compound & space group & system & theory & areal ballistic conductance for transport normal to the (001) plane [×10¹⁵ S/m²] & areal ballistic conductance for transport normal to the (100) plane [×10¹⁵ S/m²] & areal ballistic conductance for transport normal to the (110) plane [×10¹⁵ S/m²] & areal ballistic conductance for transport normal to the (101) plane [×10¹⁵ S/m²] & areal ballistic conductance for transport normal to the (111) plane [×10¹⁵ S/m²] \\
\hline
Cu$_{4}$La$_{5}$As$_{4}$O$_{4}$Cl$_{2}$ & I4/mmm & geometry optimized at the r²SCAN level & GGA-PBEsol & 0.000728 & 0.184 & 0.163 & 0.183 & 0.162 \\